Computed values

VB2F8 in C2/m, neutral native F interstitial (F(i)), 33-atom cell, from the pure elements by r2SCAN+rVV10 (remark: doubtful: it includes the strain energy of another functional's geometry) -> formation energy -2.59 eV
Mo3WSe4Te4, atomically thin sheet by HSEsol (remark: doubtful) -> electron affinity 4.15 eV
CaTi2O4 in Cmcm, Ba substituting for Ti, 1 in 12 by r²SCAN -> density of states within about 0.4 eV of the Fermi level 0.381 states/eV per atom
AlB2-type NbB2 in P6/mmm, Br substituting for B, 6.25% Br by SCAN+rVV10 -> density of states within about 0.4 eV of the Fermi level 0.333 states/eV per atom
WNbGeSi3 in P4mm, neutral W on the Nb site (W(Nb)), 24-atom cell, from the pure elements by LDA (remark: doubtful: it includes the strain energy of another functional's geometry) -> formation energy 0.66 eV
Mo2W2GeSi7 in Cm, neutral missing Si atom (v(Si)) (next to 2 Mo, 5 Si and 3 W), 36-atom cell by r²SCAN -> density of states within about 0.4 eV of the Fermi level 0.308 states/eV per atom
Pd4CaGe2 in P42/mnm, substitutional Ag impurity at the Pd site (Ag(Pd)), 1 in 16 by HSE -> density of states within about 0.4 eV of the Fermi level 0.373 states/eV per atom
RhCaF6 in R-3, substitutional Na impurity at the Ca site (Na(Ca)), 1 in 4 by GGA-PBEsol -> density of states within about 0.4 eV of the Fermi level 0.566 states/eV per atom, spin polarisation near the Fermi level -73.03 %, net spin moment of the cell 5 μB, largest spin moment on one atom 0.729 μB
Cd4Y2Mg in C2/m by PET-MAD-S 1.6 (machine-learned potential) -> elastic Debye temperature 223.3 K
MoNbS2Se2 in Cm, atomically thin sheet, 1 layer by rVV10 -> formation energy -0.77 eV/atom
Zn2HgCd2S5 in Cm by HSE -> calculated band gap 1.95 eV
Sr2FeReO6 (SFRO) in I4/m, (100) facet, 5.5 Å film by HSE -> calculated band gap 2.07 eV
Ca5SrS6 in C2/m, substitutional Se impurity at the S site (Se(S)) (site 1 of 2), 1 in 18 by DD-PBE0 -> calculated widest gap near the Fermi level 3.922 eV, calculated gap between filled and empty levels 3.922 eV
Tl3K2RbI6 in C2/m by r²SCAN -> bulk modulus 14 GPa
(11-20)-oriented InYSe2 surface in R3m, 4.0 Å film by HSE -> ionization potential 5.73 eV
Sn2Ca, film, in (10-10) orientation,, about 12 Å thick by GGA-PBEsol (remark: doubtful) -> work function 4.38 eV
Ga2AlP2Sb in Cm, (010) surface, 4.0 Å film by HSE -> surface energy 0.56 J/m2
Sr2MgAg3Bi4 in P-4m2 by r2SCAN+SOC -> density of states within about 0.4 eV of the Fermi level 0.172 states/eV per atom
(010)-oriented GaCsCl3 surface in P-1, 13.3 Å film by HSE -> ionization potential 6.54 eV
Zr3TiN4 in I4/mmm by r²SCAN -> density of states within about 0.4 eV of the Fermi level 0.398 states/eV per atom
VPt3Se5Te3 in P3m1 by PBEsol+DMFT -> largest lasting moment of a d shell in the paramagnet 2.065 μB, largest instantaneous moment of a d shell 2.547 μB
(001)-oriented PdCs2H2 surface in Pnnm, 10.8 Å film by HSE -> ionization potential 3.20 eV
CuCeCsS3 in Cmcm, substitutional Pr impurity at the Ce site (Pr(Ce)), 1 in 6 by HISS -> net spin moment of the cell 1 μB, largest spin moment on one atom 1.793 μB
Ca3Pt7Al2 in C2/m, neutral Ca vacancy (16-fold site), 36-atom cell, from the pure elements by BLYP (remark: doubtful: it includes the strain energy of another functional's geometry) -> formation energy 1.74 eV
Zn3MgSi2O8 in C2, neutral missing Zn atom (v(Zn)) (site 2 of 2), 28-atom cell, from the pure elements by r²SCAN -> formation energy 7.23 eV
HfTiZn2 in P4/mmm, W substituting for Ti, 1 in 8 by LDA (remark: doubtful: it includes the strain energy of another functional's geometry) -> substitution energy 1.74 eV
Ru2CoNiAl4 in I4/mmm, (100) surface, 4.2 Å film by r²SCAN -> density of states within about 0.2 eV of the Fermi level 0.979 states/eV per atom
Pd6PtRh in P4/mmm, neutral missing Pd atom (v(Pd)) (next to 8 Pd and 4 Pt), 32-atom cell, from the pure elements by TM (remark: doubtful: it includes the strain energy of another functional's geometry) -> formation energy 1.82 eV
CrW2, film, in (101) orientation,, about 12 Å thick ({310} on the underlying cubic axes), with Mo for the outermost W by rMS-RPBEl -> work function 3.32 eV
Cu3Ag7 in P4/mmm by MACE-MPA-0 (machine-learned potential) -> shear modulus (Hill average) 28.25 GPa, Young's modulus (Hill average) 76.72 GPa, elastic constant C11 125.8 GPa, elastic constant C12 59.25 GPa, elastic constant C13 83.94 GPa, elastic constant C33 103.7 GPa
K3BiAs6Se12 in P-3, neutral Se interstitial, 44-atom cell by DD-PBE0 -> calculated widest gap near the Fermi level 2.265 eV, calculated gap between filled and empty levels 2.265 eV
SnAg7 in Fm-3m, neutral Sn on the Ag site (Sn(Ag)) (next to 10 Ag and 2 Sn), 32-atom cell by r²SCAN -> density of states within about 0.4 eV of the Fermi level 0.276 states/eV per atom